Computed values

## perovskite phase of PrAlO₃, single-domain R3̄c phase at 0 K, strain fixed at the stress-free geometry, pseudocubic a ≤ b ≤ c
DFT (LDA) results
static k-value in the a direction: 22.6
static relative permittivity along the b axis: 22.7
static permittivity parallel to the c axis: 22.7

## wz-AlN with a cation-site Lu concentration of 33.3%, (0001) film, equibiaxial strain 0%, one SQS realization (Al₃₂Lu₁₆N₄₈), single polarization domain
DFT-PBEsol results
remark: not checked against measurements
elastic constant C11: 269 GPa
elastic constant C12: 136 GPa
elastic constant C13: 125 GPa
elastic constant C33: 209 GPa
elastic constant C44: 84 GPa

## YZn5 (P6/mmm), r2SCAN structure
DFT-r2SCAN results
ballistic conductance per unit area across the (0001) plane: 0.506 ×10¹⁵ S/m²
ballistic conductance per unit area across the (101̄0) plane: 0.496 ×10¹⁵ S/m²
ballistic conductance per unit area across the (112̄0) plane: 0.515 ×10¹⁵ S/m²
ballistic conductance per unit area across the (101̄1) plane: 0.560 ×10¹⁵ S/m²

## atomic Cl adlayer on Al/Sc-terminated Al₃Sc(111), periodic surface cell of 1.16 square nanometres
r2SCAN+rVV10//rev-vdW-DF2 results
remark: not checked against measurements; the surface itself rearranges
ΔE_f per adsorbate at 11.2 nm^-2 vs. Cl₂(g), mean: -2.29 eV